Calculated properties

hydroxylated (101) face of α-cristobalite SiO₂ with 4.9 OH nm⁻² present as single silanols, band of the O-H stretch of weakly hydrogen-bonded OH bonded to Si (the higher in wavenumber of 2 such; 3 modes per cell) at the reacting site before the step O-H* + HfCl4 → O-HfCl3* + HCl, slab model with a cell area of 1.6 nm²
functional: DFT (PBEsol)
bond length averaged over the stretching bonds: 0.979 Å

β-Si₃N₄(0001) functionalized with NH₂ at 6.0/nm² and NH at 6.0/nm², band of the C-C stretch of CH3 bonded to C (mixed with the rock of CH3 bonded to C; the 2nd highest in wavenumber of 3 such; 2 modes per cell) at the reacting site after the step N-H* + Mo(NtBu)2(NMe2)2 → N-Mo(NtBu)2(NMe2)* + HNMe2, slab model with a cell area of 1.5 nm²
functional: DFT (PBEsol)
remark: the product may have lower forms
bond length averaged over the stretching bonds: 1.533 Å

clean Si(001)-2×1, band of the antisymmetric Ge-H stretch of GeH3 bonded to Si (one mode per cell) at the reacting site after the step GeH4(g) → GeH3* + H* (at the two atoms of one dimer (bare Si and bare Sn)), 2.4 nm² cell
functional: rev-vdW-DF2
remark: the product may have lower forms
bond length averaged over the stretching bonds: 1.541 Å